First-principles data

We ran PBEsol ΔSCF on r2SCAN geometries on the Hf–Y complex (HfZr–YZr) in m-zirconia (charge -1, atom: O with 2 Zr at 2.14 to 2.22 Å, 1 Hf at 2.18 Å and 1 Y at 2.25 Å, 2.2 Å from the defect) (remark: such values missed their lab check) and found that its O 1s core-level shift relative to the same site in the perfect crystal is -0.26 eV and its ΔEB(O 1s) relative to the perfect-crystal O site average is -0.03 eV. We ran PBEsol ΔSCF on r2SCAN geometries on an O atom (bonded to 1 Si at 1.64 Å and 2 W at 2.07 to 2.20 Å; 2.5 Å from the defect's centre; 1.6 Å into the amorphous SiO2 from the electrode's outer plane) at a W vacancy (in the electrode's outer plane) in a stack of W(110)/a-SiO2/W(110) stack with 1.8 extra O atoms per nm² (remark: atoms' shifts narrowly missed their lab check; one small model of the interface; the stack has a lower, rebuilt form; the shift's zero is unsure by a few tenths of an eV) and found that its shift in the oxygen 1s core-electron binding energy from its mean between 3 and 5.5 Å from the metal in defect-free amorphous SiO2 is -1.04 eV, its O 1s ΔBE, initial-state part (ref. mean line 3–5.5 Å from the metal in defect-free a-SiO2) is 0.45 eV and its final-state contribution to the O 1s core-level shift relative to the average line 3 to 5.5 Å from the metal in defect-free amorphous SiO2 is -1.49 eV. When the Na–Na complex (NaCu–NaCu) in cuprite cuprous oxide (charge 0, atom: O with 3 Cu at 1.83 to 1.86 Å and 2 Na at 2.20 to 2.41 Å, 1.8 Å from the defect) is calculated with PBEsol ΔSCF on r2SCAN geometries (remark: such values missed their lab check), the O 1s binding energy shift with respect to the pristine bulk is -0.65 eV. We ran PBEsol ΔSCF on r2SCAN+rVV10 geometries on an O atom (in C2H7O3Si; bonded to H and Si; donating an H bond to O) of the adsorbed product of the step O-Si(OMe)3* + H2O → O-Si(OH)(OMe)2* + MeOH (earlier: Si(OMe)4 binds at O-H and loses OMe as MeOH) on amorphous SiO2 surface at a coverage of 4.1 OH per nm² (at a coverage of 0.69/nm²) (remark: not checked against measurements; one small patch, and a learned potential made the glass; the surface is metastable, as it has a lower form; the product may have lower forms) and found that its O 1s chemical shift referenced to the oxygen atom bonded to 2 H in the free H2O molecule is -1.94 eV. We ran HSE06 ΔSCF on r2SCAN geometries on an O atom (neighbours Ga at 1.93 Å (which has 5 O), In at 2.05 Å (5 O), In at 2.15 Å (5 O); 2.51 Å from the defect) at an O vacancy with one H 2.5 Å away (charge -1; as H on metal; the missing O was bonded to 2 In, 1 Ga and 1 Zn; the metals nearest to the vacant site are In at 1.6 Å, Ga at 1.7 Å, Zn at 2.3 Å, In at 2.6 Å and In at 3.5 Å) in amorphous oxide with a metal composition of In:Ga:Zn = 2:3:1 (remark: not checked against measurements; a learned potential made the glass; metals trap two of the electrons, and in HSE06 such forms are almost never as stable as charge +1; without the cell's charged background, about 0.2 eV higher per unit of positive charge) and found that its O 1s XPS binding energy shift vs. the mean over O atoms in the defect-free film is -0.88 eV. When an O atom (neighbours Ga at 1.87 Å (which has 4 O), Zn at 1.96 Å (4 O), In at 2.07 Å (4 O); 3.14 Å from the defect) at interstitial H (charge -1; as H on metal; nearest metals Zn at 1.9 Å, In at 1.9 Å, Zn at 2.2 Å, Zn at 2.5 Å and Zn at 3.2 Å) in amorphous oxide with a metal composition of In:Ga:Zn = 1:1:4 is calculated with LAK ΔSCF on r2SCAN geometries (remark: not checked against measurements; a learned potential made the glass; usually not the lowest form at this charge; includes a lasting rearrangement of the glass; without the cell's charged background, about 0.2 eV higher per unit of positive charge), the O 1s XPS binding energy shift vs. the mean over O atoms in the defect-free film is -0.09 eV. When an O atom (bonded to H and C; donating an H bond to O) of intact adsorbed acetic acid on amorphous Ta2O5 surface at a coverage of 4.7 OH per nm² (at a coverage of 0.79/nm²) is calculated with PBEsol ΔSCF on r2SCAN+rVV10 geometries (remark: not checked against measurements; one small patch, and a learned potential made the glass; the surface is metastable, as it has a lower form; at best metastable, as a reacted form is lower), the ΔBE(O 1s) vs. O bonded to H and C in AcOH(g) is -1.57 eV. When an O atom (in Cl2OW; bonded to W) of reacted WOCl4 (split into Cl2OW (on Al and O) and 2 × Cl (on Al)) on pristine α-Al2O3(0001) (at a coverage of 0.73/nm²) is calculated with r2SCAN ΔSCF on r2SCAN+rVV10 geometries (remark: not checked against measurements; other products may be lower; less sure, as electrons probably drifted into a level that the hole pulls down), the chemical shift ΔEb of the oxygen 1s binding energy relative to oxygen bonded to tungsten in WOCl4 vapour is -2.14 eV and the screening contribution to the O 1s binding energy shift with respect to O bound to W in gaseous WOCl4 is -0.90 eV. We ran LAK ΔSCF on r2SCAN geometries on an O atom (neighbours Ga at 1.84 Å (which has 4 O), Ga at 1.86 Å (5 O), Ga at 1.93 Å (4 O); 2.46 Å from the defect) at an O vacancy with two H 3.9 and 4.1 Å away (charge 0; as two H on metals; the missing O was bonded to 3 Ga; the metals nearest to the vacant site are Ga at 2.1 Å, Ga at 2.1 Å, Ga at 2.8 Å, Ga at 2.9 Å and Ga at 2.9 Å) in amorphous In-Ga oxide (In:Ga = 1:5) (remark: not checked against measurements; a learned potential made the glass; includes a lasting rearrangement of the glass) and found that its O 1s XPS binding energy shift vs. the mean over O atoms in the defect-free film is -0.30 eV. When an O atom (neighbours Ga at 1.81 Å (which has 4 O), Ga at 1.85 Å (4 O), In at 2.15 Å (6 O); 3.62 Å from the defect) at an O vacancy with one H 2.7 Å away (charge -1; as H on metal; the missing O was bonded to 1 In and 2 Ga; the metals nearest to the vacant site are Ga at 0.8 Å, In at 2.3 Å, Ga at 2.8 Å, Ga at 3.2 Å and Ga at 3.5 Å) in amorphous ternary oxide containing indium and gallium in a mole ratio of 1 to 2 is calculated with LAK ΔSCF on r2SCAN geometries (remark: not checked against measurements; a learned potential made the glass; metals trap two of the electrons, and in HSE06 such forms are almost never as stable as charge +1; without the cell's charged background, about 0.2 eV higher per unit of positive charge), the O 1s XPS binding energy shift vs. the mean over O atoms in the defect-free film is -0.31 eV. We ran r2SCAN ΔSCF on HSE06+D3(BJ) geometries on an O atom (bonded to 3 Hf at 1.98 to 2.15 Å; 5.1 Å from the defect's centre; 3.3 Å into the amorphous HfO2 from the interface) at a Se vacancy with added 2 F (charge 0; 1.3 Å into the monolayer WSe2 from the interface) in a stack of amorphous HfO2 on monolayer WSe2 (remark: atoms' shifts narrowly missed their lab check; one small model of the interface) and found that its O 1s chemical shift relative to the same atom in the absence of the defect is -0.56 eV. When an O atom (in C5MoO5; bonded to C; O-C 1.14 Å) of reacted Mo(CO)6 (split into C5MoO5 (on Pd) and CO (on Pd)) on bare (111)-oriented palladium surface (at a coverage of 0.95/nm²) is calculated with r2SCAN ΔSCF on r2SCAN+rVV10 geometries (remark: not checked against measurements; other products may be lower; a charge-transfer final state, so the main line may lie higher), the O 1s XPS chemical shift (work function of the adsorbate-free surface added) from O bound to C in gas-phase molybdenum hexacarbonyl is -2.31 eV and the final-state (screening) part of the O 1s shift (relative to O bonded to C in gaseous hexacarbonylmolybdenum, after adding the adsorbate-free surface's work function) is -2.38 eV. When an O atom (in C2H3O2; bonded to C, and to La of the surface; accepting an H bond from O; one of 2 alike) of reacted acetic acid (split into C2H3O2 (on La) and H (on O)) on hydroxylated hexagonal La2O3(0001), with 10.0 OH per nm² (coverage 0.83 per nm²) is calculated with HSE06 ΔSCF on r2SCAN+rVV10 geometries (remark: not checked against measurements; one of several forms of this termination; the surface is metastable, as it has a lower form; other products may be lower; a little less sure, as it converged slowly), the chemical shift ΔEb of the oxygen 1s binding energy relative to oxygen bonded to carbon in AcOH vapour is -2.88 eV. When an O atom (neighbours Ga at 1.86 Å (which has 4 O), In at 2.07 Å (6 O), In at 2.09 Å (6 O); 2.92 Å from the defect) at an O vacancy (charge +2; the missing O was bonded to 4 In; nearest metals In at 2.5 Å, In at 2.6 Å, In at 2.7 Å, In at 2.8 Å and Ga at 2.9 Å) in amorphous In-Ga oxide (In:Ga = 3:1) is calculated with HSE06 ΔSCF on r2SCAN geometries (remark: not checked against measurements; a learned potential made the glass; without the cell's charged background, about 0.2 eV higher per unit of positive charge), the O 1s XPS binding energy shift vs. the mean over O atoms in the defect-free film is -0.10 eV. We ran r2SCAN ΔSCF on r2SCAN+rVV10 geometries on an O atom (bonded to C and Si) of intact adsorbed Si(OEt)4 on bare TiN (100) substrate (at a coverage of 0.86/nm²) (remark: not checked against measurements; the hole is probably overscreened in this small cell) and found that its core-level O 1s binding-energy shift (relative to O bonded to C and Si in gaseous Si(OEt)4, after adding the adsorbate-free surface's work function) is -1.68 eV and its final-state (screening) part of the O 1s shift (relative to O bonded to C and Si in gaseous Si(OEt)4, after adding the adsorbate-free surface's work function) is -1.58 eV. We ran r2SCAN ΔSCF on HSE06 geometries on an O atom (bonded to 2 Si at 1.59 to 1.65 Å with an angle of 129°; 3.9 Å from the defect's centre; 3.3 Å into the amorphous SiO2 from the interface) at an N vacancy (charge +3; 0.6 Å into the GaN from the interface) in a stack of SiO2/GaN(1-100) stack (remark: atoms' shifts narrowly missed their lab check; one small model of the interface; includes a wider rearrangement of the stack; atoms move off their sites; not converged with the cell's size) and found that its O 1s chemical shift relative to the same atom in the absence of the defect is 4.48 eV. When a hydroxyl's O at interstitial H (charge +1) in amorphous In-Ga-Zn oxide (In:Ga:Zn = 1:4:1) is calculated with r2SCAN ΔSCF (remark: a learned potential made the glass; without the cell's charged background, about 0.2 eV higher per unit of positive charge; some sites include a lasting rearrangement of the glass), the average O 1s binding energy shift of 32 sites with respect to the O average in the defect-free film is 1.40 eV, the O 1s chemical shift with respect to the average O 1s binding energy in the defect-free film, lowest of 32 sites is 0.59 eV, the O 1s chemical shift with respect to the average O 1s binding energy in the defect-free film, highest of 32 sites is 2.15 eV, the mean shift in O 1s core-electron binding energy (ΔCEBE) across the 7 sites whose first coordination shell is 2 Ga, measured from the O average in the defect-free film is 1.48 eV, the ΔBE(O 1s) vs. the defect-free film's O mean, avg. of the 6 sites bonded to 1 Ga + 1 Zn is 1.44 eV and the ΔBE(O 1s) vs. the defect-free film's O mean, avg. of the 6 sites bonded to 1 In + 1 Ga is 1.34 eV. We ran HSE06 ΔSCF on an O atom (bonded to 3 Si at 1.79 to 1.84 Å; 3.9 Å from the defect's centre; 4.8 Å into the amorphous SiO2 from the other interface) at an O vacancy (charge +2; 6.2 Å into the amorphous SiO2 from the interface) in a stack of (001)-oriented monoclinic HfO2 on amorphous SiO2 (remark: atoms' shifts narrowly missed their lab check; one small model of the interface; includes a wider rearrangement of the stack; not converged with the cell's size) and found that its O 1s chemical shift relative to the same atom in the absence of the defect is 2.45 eV. We ran HSE06 ΔSCF on r2SCAN geometries on an O atom (neighbours Ga at 2.01 Å (which has 4 O), Zn at 2.05 Å (4 O), Zn at 2.06 Å (4 O), In at 2.23 Å (6 O); 2.28 Å from the defect) at an O vacancy (charge +2; the missing O was bonded to 2 Ga and 2 Zn; nearest metals Ga at 1.7 Å, Zn at 2.1 Å, Ga at 2.5 Å, Zn at 2.7 Å and Ga at 3.1 Å) in amorphous InGaZnO4 with a low mass density of 4.75 g cm⁻³ (remark: not checked against measurements; a learned potential made the glass; includes a lasting rearrangement of the glass; without the cell's charged background, about 0.2 eV higher per unit of positive charge) and found that its O 1s XPS binding energy shift vs. the mean over O atoms in the defect-free film is 0.50 eV. When an O atom (bonded to 1 Zn at 1.93 Å and 2 Hf at 2.00 to 2.16 Å; 3.5 Å from the defect's centre; 1.2 Å into the amorphous HfO2 from the interface) at an O vacancy (charge +2; 2.0 Å into the amorphous InGaZn4O7 from the interface) in a stack of a-HfO2/a-InGaZn4O7 stack is calculated with PBEsol ΔSCF on HSE06 geometries (remark: atoms' shifts narrowly missed their lab check; one small model of the interface; includes a wider rearrangement of the stack; atoms move off their sites), the O 1s BE shift (reference: mean peak position inside the amorphous HfO2, defect absent) is 0.42 eV, the initial-state contribution to the O 1s core-level shift relative to the mean line position inside defect-free amorphous HfO2 is 0.43 eV and the final-state term in ΔEB(O 1s), taking the interior mean of the defect-free amorphous HfO2 as zero is -0.01 eV. When an O atom (neighbours Ga at 1.86 Å (which has 4 O), Zn at 1.97 Å (5 O), Zn at 2.03 Å (4 O), Zn at 2.07 Å (4 O)) in amorphous oxide with a metal composition of In:Ga:Zn = 1:3:6 (pristine, quenched model 6) is calculated with LAK ΔSCF on r2SCAN geometries (remark: not checked against measurements; a learned potential made the glass), the O 1s XPS binding energy shift vs. the mean over O atoms in the defect-free film is -0.01 eV. We ran HSE06 ΔSCF on r2SCAN+rVV10 geometries on an O atom (bonded to Mo, and to Si of the surface; O-Mo 1.83 Å, O-surface Si 1.74 Å) of intact adsorbed MoO2Cl2 on bare Si(100), with buckled dimers (p(2×2)) (coverage 0.85 per nm²) (remark: not checked against measurements; at best metastable, as a reacted form is lower; less sure, as electrons probably drifted into a level that the hole pulls down) and found that its chemical shift ΔEb of the oxygen 1s binding energy relative to oxygen bonded to molybdenum in MoO2Cl2 vapour is -2.35 eV. When an O atom (bonded to 2 Si at 1.61 to 1.64 Å with an angle of 147°; 2.4 Å from the defect's centre; 0.6 Å into the amorphous Si4O5N2 from the interface) at a regular Si-Si bond with added F (charge 0; spin moment 1 μB; 0.9 Å into the Si from the interface) in a stack of Si4O5N2 on Si(001) is calculated with HSE06 ΔSCF (remark: atoms' shifts narrowly missed their lab check; one small model of the interface; the mean of any spin-split line; a bond of the stack has broken), the O 1s chemical shift relative to the same atom in the absence of the defect is -0.04 eV. When an O atom (of a hydroxyl; neighbours Ga at 1.89 Å (which has 4 O), Zn at 2.03 Å (4 O), Zn at 2.35 Å (3 O); H at 1.002 Å; 1.0 Å from the defect) at interstitial H (charge -1; as a hydroxyl; nearest metals Ga at 2.5 Å, Zn at 2.5 Å, Zn at 2.5 Å, Zn at 2.6 Å and Ga at 2.7 Å) in amorphous ternary oxide containing gallium and zinc in a mole ratio of 2 to 1 is calculated with LAK ΔSCF on r2SCAN geometries (remark: a learned potential made the glass; metals trap two of the electrons; includes a lasting rearrangement of the glass; without the cell's charged background, about 0.2 eV higher per unit of positive charge), the O 1s XPS binding energy shift vs. the mean over O atoms in the defect-free film is 1.46 eV.